Crystal, Symmetry, Case, Method, Remark, Result, measured
HfZrSi2O8, C222, -, GGA-PBE, -, shear modulus (VRH average) 66.50 GPa; modulus of elasticity (Hill average) 178.7 GPa, -
orthorhombic PbTi₃O₈, Cmmm, "neutral missing O atom (next to 1 Pb and 2 Ti), supercell size: 24 atoms", GGA-PBEsol, -, average outward movement of the atoms coordinating the defect site -0.044 angstrom; greatest distance moved by any host atom 0.868 angstrom, -
tetragonal IrCuAl₄, I422, "neutral Cu-on-Ir antisite, 24-atom cell, μi = μi(pure element)", MACE-MPA-0 (machine-learned potential), -, formation energy E_f 1.9 eV, -
Y2O3, Pbcn, "(010) surface, 8.7 Å film", LDA, -, electron affinity (EA) 2.8 eV, Y2O3 (Ia-3): electron affinity = 1.84 eV
GeHfO4, P63mc, "Bi substituting for Ge, 1 in 6", GGA-PBE, -, lattice constant a 6.069 angstrom; cell length c 10.02 angstrom; average nearest-neighbor distance at the 4-coordinate dopant site 2.096 angstrom; volume change per atom 3.756 %, -
trigonal HfSnSe₃Te, P3m1, "Cl replacing Se (site 1 of 3), 16.7% Cl doping", PBE+D3(BJ), -, lattice constant a 3.832 angstrom; cell length c 12.50 angstrom; average nearest-neighbor distance at the 3-coordinate dopant site 2.875 angstrom; volume change per atom 1.449 %, -
rhombohedral KPt₂Se₃, R3̄m, -, GGA-PBEsol, -, ρ 7.356 g cm⁻³; average nearest-neighbour interatomic distance 2.593 angstrom; lattice constant a 7.410 angstrom; average distance d_avg from K to the 19 nearest atoms 3.879 angstrom, -
trigonal ScCu₂AlO₄, P3̄m1, "neutral missing O atom (next to 1 Cu and 3 Sc), supercell size: 32 atoms", GGA-PBE, -, calculated widest band gap in the vicinity of the Fermi level 1.136 eV; calculated gap between the highest occupied and lowest unoccupied levels 1.136 eV, -
orthorhombic magnesium silicon nitride(100) surface, Pna2₁, film 5.3 angstroms in thickness, PBEsol+D3, -, valence band maximum below the vacuum level 4.8 eV, -
orthorhombic titanium oxybromide, Pmmn, -, rev-vdW-DF2, -, mean density of states in a window of roughly ±0.2 eV centred on EF 0.550 states/eV per atom, -
α-Ti, P63/mmc, "(0001) surface, 6.9 Å film", GGA-PBEsol, -, mean density of states in a window of roughly ±0.2 eV centred on EF 2.059 states/eV per atom, -
CoSi2, -, "(111) film, about 12 Å thick", GGA-PBE, -, mean density of states in a window of roughly ±0.2 eV centred on EF 0.519 states/eV per atom, -
orthorhombic ordered Hg₀.₆Zn₀.₄Te, Imm2, -, r²SCAN, -, V/N 33 Å^3/atom, -
AlSb, P3m1, "neutral Al vacancy, under -0.75% of biaxial strain in the (0001) plane, 36-atom cell, Al-rich", GGA-PBEsol, doubtful, formation energy E_f 2.3 eV, -
monoclinic LuScSi₂O₇, C2, -, GGA-PBEsol, -, calculated widest band gap in the vicinity of the Fermi level 4.738 eV; calculated gap between the highest occupied and lowest unoccupied levels 4.738 eV, -
Hf2ZrTiN4, I4/mmm, -, GGA-PBEsol, -, lattice constant a 4.452 angstrom; cell length c 8.892 angstrom, -